DFT results

Within HSE06-D3(BJ)//r2SCAN+rVV10 with a ωB97M-V cluster correction, the etch step (*O)3SiF + H(g) → (*O)2SiHF + *O• (H• breaking the Si-O back bond, from the Si side) on (101) face of low cristobalite (SiO₂) bearing 4.9 F atoms per nm² (lateral cell size: 1.63 nm²) (remark: not checked against measurements) is found to have an E_ads = E(surface + reactant) − E(surface) − E(reactant) of 0.00 eV and an E(product) − E(separated reactants) of 1.90 eV. The reaction O-SiMe2(NMe2)* + H2O → O-SiMe2(OH)* + HNMe2 (co-reactant's ligand exchange; following O-H* + SiMe2(NMe2)2 → O-SiMe2(NMe2)* + HNMe2; the grafted Si is bonded to one O of the surface) on monoclinic HfO₂(1̄11) with hydroxyl coverages of 2.3 OH/nm² (terminal) and 2.3 OH/nm² (bridging) (1.31 nm² simulation cell) was studied in HSE06-D3(BJ)//r2SCAN+rVV10 (remark: not checked against measurements), where its adsorption energy before reaction, E(adsorbed) − E(separated) equals -1.22 eV, its energy of reaction between isolated reactants and isolated products equals 0.41 eV, its energy of the separated products relative to the separated reactants, at the best site found equals -0.54 eV, its energy of reaction from isolated reactants to adsorbed products, before any product desorbs equals -1.10 eV and its E_des of the gaseous product equals 1.51 eV. The reaction GeH4(g) + H* → GeH3* + H2(g) (exchange with a surface group; the two bonds swap partners) at a surface Si atom on hydrogen-terminated Si(001)-2×1 surface, in-plane strain +3.0% (positive = tensile) (2.51 nm² simulation cell) was studied in HSE06-D3(BJ)//r2SCAN+rVV10 (remark: not checked against measurements), where its adsorption energy before reaction, E(adsorbed) − E(separated) equals -0.32 eV, its energy of reaction between isolated reactants and isolated products equals -0.37 eV, its energy of reaction from isolated reactants to adsorbed products, before any product desorbs equals -0.39 eV and its E_des of the gaseous product equals 0.03 eV. Within r2SCAN+rVV10, the reaction SiH4(g) → SiH3* + H* (dissociative adsorption) at the two atoms of one dimer (bare Si and bare Si) on clean Si(001)-2×1 having a lone carbon atom in the subsurface position just under the site (2.36 nm² simulation cell) (remark: not checked against measurements) is found to have an adsorption energy before reaction, E(adsorbed) − E(separated) of -0.39 eV and an energy of the product relative to the separated reactants of -2.42 eV. The reaction O-AlMe2* + O3 → O-AlMe(CH2-OOOH)* (oxidant's insertion; following O-H* + AlMe3 → O-AlMe2* + CH4; the grafted Al is bonded to one O and one OH of the surface) on α-Al₂O₃(0001), hydroxylated, 15.3 bridging OH groups/nm² (1.37 nm² simulation cell) was studied in HSE06-D3(BJ)//r2SCAN+rVV10 (remark: not checked against measurements; an electron probably moves on adsorption; its electronic state is in doubt; the surface has already gained unpaired spins), where its adsorption energy before reaction, E(adsorbed) − E(separated) equals -0.73 eV. The reaction AsH3(g) → AsH2* + H* (dissociative adsorption; AsH2 goes to the Si atom and H to the Ge atom) at two neighbouring rebonded atoms at a step's foot (bare Si and bare Ge) on otherwise H-saturated Si(001)(2×1) containing rebonded SB steps (4.73 nm² simulation cell) was studied in RPBE//r2SCAN+rVV10 (remark: not checked against measurements), where its adsorption energy before reaction, E(adsorbed) − E(separated) equals -0.55 eV and its energy of the product relative to the separated reactants equals -1.91 eV. The etch step NF3(g) → F (on 1 Pt) + NF2 (on 1 Pt) (NF3 breaking its N-F bond) on bare Pt(111) surface (in-plane supercell area: 1.07 nm2) was studied in rev-vdW-DF2//r2SCAN+rVV10 (remark: not checked against measurements; its electronic state is in doubt), where its E_ads of the reactant prior to reaction (more negative = stronger binding) equals -0.13 eV and its E(product) − E(separated reactants) equals -1.27 eV. Within rev-vdW-DF2//r2SCAN+rVV10, the etch step (*N)2(*NH)Si(OCH3) + HF(g) → (*N)2SiF(OCH3)···*NH2 (HF adding across the Si-N back bond (to *NH)) on β-Si3N4(0001) with 6.0 NH2 and 6.0 NH per nm² (1.50 nm² cell) (remark: not checked against measurements) is found to have an E_ads = E(surface + reactant) − E(surface) − E(reactant) of -0.72 eV, an E(product) − E(separated reactants) of 0.34 eV and a reaction energy at the most favourable site found (product relative to separated reactants) of 0.25 eV. The reaction H(g) + Cl* → HCl(g) (abstraction by a radical) at a surface Si atom on chlorine-terminated Si(001)-2×1 surface with one phosphorus atom just beneath the reaction site (2.36 nm² simulation cell) was studied in r2SCAN+rVV10 (remark: not checked against measurements), where its adsorption energy before reaction, E(adsorbed) − E(separated) equals -0.07 eV, its energy of reaction between isolated reactants and isolated products equals -1.26 eV, its energy of reaction from isolated reactants to adsorbed products, before any product desorbs equals -1.38 eV and its E_des of the gaseous product equals 0.12 eV. Within r2SCAN+rVV10, the etch step (*Ge)3GeH + H2O(g) → (*Ge)2GeH(OH) + *GeH (H2O breaking the Ge-Ge back bond) on (111)-oriented germanium in which every top surface atom carries one H atom (lateral cell size: 1.25 nm²) (remark: not checked against measurements) is found to have an E_ads = E(surface + reactant) − E(surface) − E(reactant) of -0.12 eV and an E(product) − E(separated reactants) of 0.90 eV. The ligand transfer O* + Hacac → O-H* + acac*, which hands acac to a top Sn atom (originally bonded to 5 O) on (110)-oriented rutile SnO₂ with a bare surface (in-plane supercell area: 1.29 nm2) was studied in rev-vdW-DF2//r2SCAN+rVV10 (remark: not checked against measurements; sensitive to the slab's thickness), where its E_ads of the reactant prior to reaction (more negative = stronger binding) equals -1.74 eV and its E(product) − E(separated reactants) equals -2.56 eV.